First-principles data

Crystal, System, Theory, Remark, Result
clean (0001) surface of cobalt, "band of the bend of CH bonded to two C and Co (mixed with the bend of CH bonded to two C; the highest in wavenumber of 3 such; 2 modes per cell) at the reacting site after the step aniline → NHPh* + H* (aniline dissociates at a bond to H), 0.8 nm² cell", r2SCAN+rVV10, the product may have lower forms, relative contribution of the named vibration to the band 32 %
gas-phase abstraction Cu(hfac)(vtms) + CH3 → Cu(Si(CH2)(CH3)2(CHCH2))(hfac) + CH4, "hfac: hexafluoroacetylacetonate, vtms: vinyltrimethylsilane, SiC5H12", r2SCAN-D4//ωB97X-D3(BJ), the same calculation in ωB97M-V missed its lab check on activation energies, activation enthalpy at 298 K relative to the separated reactants on the doublet surface 28.9 kJ/mol